| formula | symmetry | system | theory | remark | result |
|---|---|---|---|---|---|
| Ba3HfTiO7 | I4mm, #107 | - | DFT-PBEsol | doubtful | hole eff. mass (directional harmonic avg.) 5.091 m_e |
| GaAlN2 | Pmn21 | +3% biaxial strain in the (100) plane | PW91 | - | hole eff. mass (directional harmonic avg.) 0.553 m_e |
| ordered GaP0.75As0.25 | P-4m2, #115 | - | DFT-PBE | - | hole eff. mass (directional harmonic avg.) 0.164 m_e |
| Na3WN3 | Cc, #9 | +0.5% biaxial strain in the (010) plane | DFT-PBE | doubtful | hole eff. mass (directional harmonic avg.) 3.300 m_e |
| ordered CuIn0.5Al0.5Se2 | P-3m1, #164 | - | DFT-PBEsol | - | hole eff. mass (directional harmonic avg.) 0.605 m_e |
| Ga2Al2SiO8 | Cm | +0.75% biaxial strain in the (001) plane | DFT (LDA) | - | hole eff. mass (directional harmonic avg.) 3.517 m_e |
| ordered NaBr0.75Cl0.25 | Pm-3m, #221 | - | rev-vdW-DF2 | - | hole eff. mass (directional harmonic avg.) 1.034 m_e |
| Zr2HfTiO8 | P1 | +1% biaxial strain in the (100) plane | DFT (LDA) | doubtful | hole eff. mass (directional harmonic avg.) 2.473 m_e |
| ordered AlP0.4As0.6 | R3m, #160 | +0.5% biaxial strain in the (0001) plane | PBE+D3(BJ) | - | hole eff. mass (directional harmonic avg.) 0.291 m_e; strain energy per atom 0.585 meV/atom; average in-plane normal stress (+ tensile, − compressive) 0.856 GPa |
| Sr2WTeO8 | I-4, #82 | - | DFT-PBE | doubtful | hole eff. mass (directional harmonic avg.) 3.375 m_e |
| MgSiO3 | Ibam, #72 | - | PBE+D4+U | - | hole eff. mass (directional harmonic avg.) 2.198 m_e |
| HfGeTiO6 | P3m1, #156 | - | DFT-PBEsol | - | hole eff. mass (directional harmonic avg.) 0.907 m_e |
| PbSe | - | free-standing 2D crystal, +0.5% uniaxial strain in its plane, at right angles to a shortest lattice vector | revPBE | doubtful | hole eff. mass (directional harmonic avg.) 0.124 m_e |
| HfWO5 | Pmn21 | +1% biaxial strain in the (010) plane | RPBE | - | hole eff. mass (directional harmonic avg.) 3.304 m_e |
| SnSi2O6 | C2, #5 | -2.4% biaxial strain in the (001) plane, other dimensions held | DFT-PBEsol | - | hole eff. mass (directional harmonic avg.) 3.063 m_e; strain energy per atom 4.881 meV/atom; average in-plane normal stress (+ tensile, − compressive) -1.715 GPa |
| ordered CdS0.5Se0.5 | P3m1, #156 | +1.5% biaxial strain in the (11-20) plane | PBE+D3(BJ) | - | hole eff. mass (directional harmonic avg.) 0.318 m_e |